First-principles data

Compound, System, Theory, Remark, "Formation energy (reference species: CH4(g), H2(g)) [eV]"
flake-C13 adsorbed on Ru(10-15), "flake-C13: three fused rings of six bare carbon atoms, around one that they share", r2SCAN+rVV10//rev-vdW-DF2, the same calculation in rev-vdW-DF2 missed its lab check, 20.39